When rhombohedral Ca3VI8 (R-3m, No. 166) is calculated with r²SCAN+U+rVV10, the average Bader volume of Ca is 14.4 Å3, the average Bader volume of V is 14.0 Å3 and the average Bader volume of I is 50.0 Å3.
When C6H15N3O10P2 (P21) is calculated with r²SCAN+rVV10, the average Bader volume of C is 8.1 Å3, the average Bader volume of H is 3.1 Å3, the average Bader volume of P is 2.9 Å3, the average Bader volume of O is 17.7 Å3 and the average Bader volume of N is 13.6 Å3.
We ran DFT (r2SCAN) on cubic Bi13O20 (I23, No. 197) and found that its average Bader volume of Bi is 20.0 Å3 and its average Bader volume of O is 14.5 Å3.
We ran r²SCAN+rVV10 on triclinic C26H34N4O6S2 (P-1, No. 2) and found that its average Bader volume of C is 8.5 Å3, its average Bader volume of H is 5.9 Å3, its average Bader volume of O is 15.7 Å3, its average Bader volume of N is 15.4 Å3 and its average Bader volume of S is 29.2 Å3.
We ran DFT (r2SCAN) on monoclinic Ti2TaW6 (C2/m, No. 12) and found that its average Bader volume of Ti is 9.8 Å3, its average Bader volume of Ta is 15.7 Å3 and its average Bader volume of W is 18.2 Å3.
We ran r²SCAN+rVV10 on monoclinic Al2Se2IBr (Cm, No. 8) and found that its average Bader volume of Al is 6.2 Å3, its average Bader volume of Se is 39.3 Å3, its average Bader volume of I is 48.4 Å3 and its average Bader volume of Br is 42.0 Å3.
When cubic TaFeRhZn (F-43m, No. 216) is calculated with DFT (r2SCAN), the average Bader volume of Ta is 13.6 Å3, the average Bader volume of Fe is 12.8 Å3, the average Bader volume of Rh is 17.7 Å3 and the average Bader volume of Zn is 11.7 Å3.
When La5Ni2Ag (I4/mcm) is calculated with DFT (r2SCAN), the average Bader volume of La is 27.5 Å3, the average Bader volume of Ni is 24.0 Å3 and the average Bader volume of Ag is 34.6 Å3.